[r2SCAN+rVV10] TlTaO3 (space group P-31c): occupation n_2p per O atom = 4.9, normalized first moment of the occupied O 2p projected density of states about the VBM = -3.56 eV
[DFT-r2SCAN] Ba2LaIrO6 (space group P42/m): occupation n_5d per Ir atom = 6.2, normalized first moment of the occupied Ir 5d projected density of states about the VBM = -4.46 eV, occupation n_2p per O atom = 4.9, normalized first moment of the occupied O 2p projected density of states about the VBM = -3.26 eV
[r2SCAN+rVV10] KSrInAs2 (space group C2/m): occupation n_3p per K atom = 6.0, normalized first moment of the occupied K 3p projected density of states about the VBM = -14.52 eV, occupation n_5s per In atom = 1.1, normalized first moment of the occupied In 5s projected density of states about the VBM = -5.70 eV, occupation n_5p per In atom = 1.8, occupation n_4s per As atom = 1.7
[DFT-r2SCAN] Y4GaSb (space group C2/c): occupation n_5s per Sb atom = 1.5, Sb 5s-band center vs. EF (occupied states) = -9.90 eV, occupation n_5p per Sb atom = 3.8, Sb 5p-band center vs. EF (occupied states) = -3.19 eV
[DFT-r2SCAN] Ir2CuGa2 (space group P4/mbm): occupation n_4p per Ga atom = 2.2, Ga 4p-band center vs. EF (occupied states) = -4.30 eV
[r2SCAN+rVV10] C12H11N3O3 (space group P-1): occupation n_2p per C atom = 2.7, normalized first moment of the occupied C 2p projected density of states about the VBM = -4.61 eV, occupation n_1s per H atom = 0.7, normalized first moment of the occupied H 1s projected density of states about the VBM = -5.10 eV, occupation n_2p per O atom = 4.5, normalized first moment of the occupied O 2p projected density of states about the VBM = -3.11 eV
[r2SCAN+rVV10] KYbGeSe4 (space group P2_1): occupation n_3p per K atom = 6.0, K 3p-band center vs. EF (occupied states) = -13.39 eV, occupation n_5d per Yb atom = 1.8, occupation n_4f per Yb atom = 13.4, Yb 4f-band center vs. EF (occupied states) = -1.48 eV, occupation n_4s per Ge atom = 1.2
[r2SCAN+rVV10] TlPdNpTe3 (space group P2_1/m): occupation n_6s per Tl atom = 1.9, Tl 6s-band center vs. EF (occupied states) = -4.96 eV, occupation n_6p per Tl atom = 1.1, occupation n_4d per Pd atom = 9.3, Pd 4d-band center vs. EF (occupied states) = -2.87 eV, occupation n_6d per Np atom = 2.4
[DFT-r2SCAN] Ti12CuIn3 (space group P4/mmm): occupation n_5p per In atom = 2.8, In 5p-band center vs. EF (occupied states) = -2.49 eV
[DFT-r2SCAN] Pd5Pt2Al (space group Pbam): occupation n_4d per Pd atom = 9.3, Pd 4d-band center vs. EF (occupied states) = -2.77 eV, occupation n_5d per Pt atom = 9.0, Pt 5d-band center vs. EF (occupied states) = -3.05 eV, occupation n_3p per Al atom = 2.0, Al 3p-band center vs. EF (occupied states) = -4.24 eV
[r2SCAN+U] Fe3NbV2(PO4)6 (space group R3): occupation n_3p per P atom = 1.0, normalized first moment of the occupied P 3p projected density of states about the VBM = -7.29 eV, occupation n_2p per O atom = 5.1, normalized first moment of the occupied O 2p projected density of states about the VBM = -5.09 eV
[r2SCAN+U] FeIn3Ti2O10 (space group P2_1): occupation n_3d per Fe atom = 5.6, normalized first moment of the occupied Fe 3d projected density of states about the VBM = -5.58 eV, occupation n_5s per In atom = 0.6, normalized first moment of the occupied In 5s projected density of states about the VBM = -4.87 eV, occupation n_5p per In atom = 0.7, normalized first moment of the occupied In 5p projected density of states about the VBM = -3.28 eV
[r2SCAN+rVV10] Ba3As2 (space group I-42d): occupation n_5p per Ba atom = 6.0, normalized first moment of the occupied Ba 5p projected density of states about the VBM = -13.27 eV, occupation n_4s per As atom = 1.8, normalized first moment of the occupied As 4s projected density of states about the VBM = -8.87 eV, occupation n_4p per As atom = 5.0, normalized first moment of the occupied As 4p projected density of states about the VBM = -0.93 eV
[r2SCAN+rVV10] Rb4Ce3ThS8 (space group R-3m): occupation n_5f per Th atom = 0.6, Th 5f-band center vs. EF (occupied states) = -3.76 eV, occupation n_3p per S atom = 4.8, S 3p-band center vs. EF (occupied states) = -4.14 eV
[r2SCAN+rVV10] LiCdSb (space group F-43m): occupation n_4d per Cd atom = 10, normalized first moment of the occupied Cd 4d projected density of states about the VBM = -9.15 eV, occupation n_5s per Sb atom = 1.7, normalized first moment of the occupied Sb 5s projected density of states about the VBM = -9.53 eV, occupation n_5p per Sb atom = 4.7, normalized first moment of the occupied Sb 5p projected density of states about the VBM = -2.48 eV
[r2SCAN+rVV10] SrCa5Br12 (space group C2/m): occupation n_4p per Br atom = 5.7, normalized first moment of the occupied Br 4p projected density of states about the VBM = -1.30 eV
[r2SCAN+U] Fe9Al15O32 (space group C2): occupation n_3d per Fe atom = 6.1, normalized first moment of the occupied Fe 3d projected density of states about the VBM = -3.77 eV, occupation n_3p per Al atom = 0.7, normalized first moment of the occupied Al 3p projected density of states about the VBM = -5.81 eV, occupation n_2p per O atom = 5.2, normalized first moment of the occupied O 2p projected density of states about the VBM = -4.83 eV
[r2SCAN+U] MnTaMoO6 (space group P42nm): occupation n_3d per Mn atom = 5.1, normalized first moment of the occupied Mn 3d projected density of states about the VBM = -2.71 eV, occupation n_5d per Ta atom = 2.3, normalized first moment of the occupied Ta 5d projected density of states about the VBM = -5.37 eV, occupation n_4d per Mo atom = 3.5, normalized first moment of the occupied Mo 4d projected density of states about the VBM = -4.81 eV
[r2SCAN+rVV10] RbNaWSe4 (space group P2_1/m): occupation n_4p per Rb atom = 6.0, normalized first moment of the occupied Rb 4p projected density of states about the VBM = -10.42 eV, occupation n_5d per W atom = 4.7, occupation n_4p per Se atom = 4.6, normalized first moment of the occupied Se 4p projected density of states about the VBM = -1.91 eV
[r2SCAN+rVV10] Cs2KTlBi2 (space group Ibam): occupation n_6p per Tl atom = 1.8, occupation n_6s per Bi atom = 1.7, normalized first moment of the occupied Bi 6s projected density of states about the VBM = -9.87 eV, occupation n_6p per Bi atom = 4.1, normalized first moment of the occupied Bi 6p projected density of states about the VBM = -0.96 eV
[DFT-r2SCAN] Heusler Fe2VGa: occupation n_4p per Ga atom = 2.8, Ga 4p-band center vs. EF (occupied states) = -3.58 eV
[DFT-r2SCAN] La3IrC4 (space group C2/m): occupation n_5d per La atom = 2.0, La 5d-band center vs. EF (occupied states) = -2.87 eV, occupation n_4f per La atom = 0.2, La 4f-band center vs. EF (occupied states) = -2.50 eV, occupation n_5d per Ir atom = 7.7, Ir 5d-band center vs. EF (occupied states) = -3.42 eV
[DFT-r2SCAN] K3V(O2)4 (space group I-42m): occupation n_3p per K atom = 6.0, normalized first moment of the occupied K 3p projected density of states about the VBM = -12.41 eV, occupation n_3d per V atom = 2.8, normalized first moment of the occupied V 3d projected density of states about the VBM = -3.57 eV, occupation n_2p per O atom = 4.4, normalized first moment of the occupied O 2p projected density of states about the VBM = -3.66 eV
[DFT-r2SCAN] Y2NiZnSi2 (space group Pmm2): occupation n_4d per Y atom = 2.1, Y 4d-band center vs. EF (occupied states) = -2.26 eV, occupation n_3d per Ni atom = 8.9, Ni 3d-band center vs. EF (occupied states) = -1.99 eV, occupation n_3d per Zn atom = 9.9, Zn 3d-band center vs. EF (occupied states) = -7.53 eV
[r2SCAN+rVV10] BaCr2Se4 (space group Pmmn): occupation n_5p per Ba atom = 6.0, normalized first moment of the occupied Ba 5p projected density of states about the VBM = -13.20 eV, occupation n_3d per Cr atom = 4.7, normalized first moment of the occupied Cr 3d projected density of states about the VBM = -2.09 eV, occupation n_4p per Se atom = 4.8, normalized first moment of the occupied Se 4p projected density of states about the VBM = -2.63 eV
[DFT-r2SCAN] Rb2Pd(NO2)2Cl2 (space group Cmce): occupation n_3p per Cl atom = 5.6, normalized first moment of the occupied Cl 3p projected density of states about the VBM = -2.72 eV, occupation n_2p per O atom = 4.4, normalized first moment of the occupied O 2p projected density of states about the VBM = -4.46 eV
[DFT-r2SCAN] MgIrGa (space group I212121): occupation n_5d per Ir atom = 8.3, Ir 5d-band center vs. EF (occupied states) = -2.77 eV, occupation n_4s per Ga atom = 1.2, Ga 4s-band center vs. EF (occupied states) = -7.62 eV, occupation n_4p per Ga atom = 2.6, Ga 4p-band center vs. EF (occupied states) = -4.20 eV
[DFT-r2SCAN] La2Rh3ZnGa4 (space group P-4m2): occupation n_3d per Zn atom = 9.9, Zn 3d-band center vs. EF (occupied states) = -7.57 eV, occupation n_4s per Ga atom = 1.2, Ga 4s-band center vs. EF (occupied states) = -6.77 eV, occupation n_4p per Ga atom = 2.1, Ga 4p-band center vs. EF (occupied states) = -2.81 eV
[r2SCAN+rVV10] AlSe (space group P6_3mc): occupation n_3p per Al atom = 1.8, occupation n_4p per Se atom = 4.5, normalized first moment of the occupied Se 4p projected density of states about the VBM = -3.27 eV
[DFT-r2SCAN] SrY2In2 (space group P4/mbm): occupation n_4d per Y atom = 2.1, Y 4d-band center vs. EF (occupied states) = -1.63 eV, occupation n_5s per In atom = 1.3, In 5s-band center vs. EF (occupied states) = -5.61 eV, occupation n_5p per In atom = 2.6, In 5p-band center vs. EF (occupied states) = -1.73 eV
[DFT-r2SCAN] In2Sn5 (space group Immm): occupation n_5p per Sn atom = 2.3, Sn 5p-band center vs. EF (occupied states) = -3.19 eV
[DFT-r2SCAN] Ca3Au8Sn3 (space group C2/m): occupation n_5d per Au atom = 9.7, Au 5d-band center vs. EF (occupied states) = -4.73 eV, occupation n_5s per Sn atom = 1.6, Sn 5s-band center vs. EF (occupied states) = -7.66 eV, occupation n_5p per Sn atom = 3.2, Sn 5p-band center vs. EF (occupied states) = -3.36 eV